Computed values

Within DFT (r2SCAN), Ag2Pt2O7 in Fd-3m is found to have a mean Bader charge on silver atoms of 1.10 e, a mean Bader charge on platinum atoms of 1.84 e and a mean Bader charge on oxygen atoms of -0.84 e.
Mg2Zn17 in R-3m was studied in DFT (r2SCAN), where its mean Bader charge on magnesium atoms equals 1.61 e and its mean Bader charge on zinc atoms equals -0.19 e.
Within r2SCAN+rVV10, Y4GeSbSe2 in P2/m is found to have a mean Bader charge on yttrium atoms of 1.74 e, a mean Bader charge on germanium atoms of -2.12 e, a mean Bader charge on antimony atoms of -1.80 e and a mean Bader charge on selenium atoms of -1.53 e.
C4H5CdN2O4P in P21/c was studied in r2SCAN+rVV10, where its mean Bader charge on cadmium atoms equals 1.42 e, its mean Bader charge on carbon atoms equals 0.41 e, its mean Bader charge on phosphorus atoms equals 3.70 e, its mean Bader charge on oxygen atoms equals -1.45 e, its mean Bader charge on nitrogen atoms equals -1.28 e and its mean Bader charge on hydrogen atoms equals 0.31 e.
Within DFT (r2SCAN), Zn7Ga6 in R-3m is found to have a mean Bader charge on zinc atoms of 0.00 e and a mean Bader charge on gallium atoms of 0.00 e.
CaEu2Ag3Pb3 in P-6m2 was studied in DFT (r2SCAN), where its mean Bader charge on calcium atoms equals 1.38 e, its mean Bader charge on europium atoms equals 1.32 e, its mean Bader charge on silver atoms equals -0.56 e and its mean Bader charge on lead atoms equals -0.77 e.
Y4NiTe in Pnma was studied in DFT (r2SCAN), where its mean Bader charge on yttrium atoms equals 1.09 e, its mean Bader charge on nickel atoms equals -2.56 e and its mean Bader charge on tellurium atoms equals -1.79 e.
Within r2SCAN+rVV10, La4Ni3Sb8 in I-42m is found to have a mean Bader charge on lanthanum atoms of 1.51 e, a mean Bader charge on nickel atoms of -0.37 e and a mean Bader charge on antimony atoms of -0.62 e.
Within DFT (r2SCAN), Cu2GeS3 in Cmc21 is found to have a mean Bader charge on copper atoms of 0.55 e, a mean Bader charge on germanium atoms of 1.32 e and a mean Bader charge on sulfur atoms of -0.81 e.
Within DFT (r2SCAN), V3Co5 in Cmmm is found to have a mean Bader charge on vanadium atoms of 0.95 e and a mean Bader charge on cobalt atoms of -0.57 e.
Within DFT (r2SCAN), Sc2Hf2N3 in C2/m is found to have a mean Bader charge on scandium atoms of 1.52 e, a mean Bader charge on hafnium atoms of 1.51 e and a mean Bader charge on nitrogen atoms of -2.02 e.
C6H26As2Mn3N8S6 in P-1 was studied in r2SCAN+rVV10, where its mean Bader charge on manganese atoms equals 1.36 e, its mean Bader charge on carbon atoms equals 0.33 e, its mean Bader charge on arsenic atoms equals 0.77 e, its mean Bader charge on nitrogen atoms equals -0.99 e, its mean Bader charge on hydrogen atoms equals 0.23 e and its mean Bader charge on sulfur atoms equals -0.94 e.
LaMgAgSn2 in I-4m2 was studied in DFT (r2SCAN), where its mean Bader charge on lanthanum atoms equals 1.47 e, its mean Bader charge on magnesium atoms equals 1.52 e, its mean Bader charge on silver atoms equals -0.61 e and its mean Bader charge on tin atoms equals -1.19 e.
Mg5Bi2 in C2/c was studied in r2SCAN+rVV10, where its mean Bader charge on magnesium atoms equals 0.90 e and its mean Bader charge on bismuth atoms equals -2.25 e.
La2Ni5Cu12 in R-3m was studied in DFT (r2SCAN), where its mean Bader charge on lanthanum atoms equals 1.51 e, its mean Bader charge on nickel atoms equals -0.18 e and its mean Bader charge on copper atoms equals -0.18 e.
Ti3MnIr4 in P4/mmm was studied in DFT (r2SCAN), where its mean Bader charge on titanium atoms equals 1.59 e, its mean Bader charge on manganese atoms equals 0.88 e and its mean Bader charge on iridium atoms equals -1.41 e.
Within r2SCAN+U+rVV10, Sn2VI6 in C2/m is found to have a mean Bader charge on tin atoms of 0.95 e, a mean Bader charge on vanadium atoms of 1.23 e and a mean Bader charge on iodine atoms of -0.52 e.
Y2MnPt4Ga3 in P-4m2 was studied in DFT (r2SCAN), where its mean Bader charge on yttrium atoms equals 1.85 e, its mean Bader charge on manganese atoms equals 0.77 e, its mean Bader charge on platinum atoms equals -1.39 e and its mean Bader charge on gallium atoms equals 0.37 e.
Within r2SCAN+U, NaMo3O4(PO4)3 in P-1 is found to have a mean Bader charge on sodium atoms of 0.91 e, a mean Bader charge on molybdenum atoms of 2.75 e, a mean Bader charge on phosphorus atoms of 3.90 e and a mean Bader charge on oxygen atoms of -1.30 e.
Within r2SCAN+rVV10, Tl2Cu2ThTe4 in C2/m is found to have a mean Bader charge on thallium atoms of 0.50 e, a mean Bader charge on copper atoms of 0.19 e, a mean Bader charge on thorium atoms of 1.99 e and a mean Bader charge on tellurium atoms of -0.84 e.
ScPdPtAg in Pmmm was studied in DFT (r2SCAN), where its mean Bader charge on scandium atoms equals 1.69 e, its mean Bader charge on palladium atoms equals -0.51 e, its mean Bader charge on platinum atoms equals -1.01 e and its mean Bader charge on silver atoms equals -0.16 e.
Within r2SCAN+U, Li2NiO2 in P-3m1 is found to have a mean Bader charge on lithium atoms of 0.87 e, a mean Bader charge on nickel atoms of 1.23 e and a mean Bader charge on oxygen atoms of -1.48 e.
CeAgSi2 in Cmcm was studied in DFT (r2SCAN), where its mean Bader charge on cerium atoms equals 1.45 e, its mean Bader charge on silver atoms equals -0.32 e and its mean Bader charge on silicon atoms equals -0.56 e.
Within DFT (r2SCAN), Ba3Ge4 in Cmmm is found to have a mean Bader charge on barium atoms of 1.21 e and a mean Bader charge on germanium atoms of -0.91 e.